GeSb2S4, sheet by PBE (remark: doubtful) -> IP 5.05 eV
alpha-quartz silica, ε_biax = -1.5% in the (11-20) plane by PET-MAD-S 1.6 (machine-learned potential) -> strain energy 1.812 meV atom⁻¹, average in-plane stress (tensile positive) -1.536 GPa